Calculations on the 5-cation-layer CeO2(111) slab (fluorite, Fm-3m) in vacuum (under +2% biaxial strain, clean surfaces) with r2SCAN+rVV10 (remark: not checked against measurements) yield a mean bond length in cation layer 1 (counted from the surface, mean of both faces) of 2.358 Å, a mean bond length in cation layer 2 (counted from the surface, mean of both faces) of 2.358 Å and a mean bond length in cation layer 3 (counted from the surface, mean of both faces) of 2.362 Å.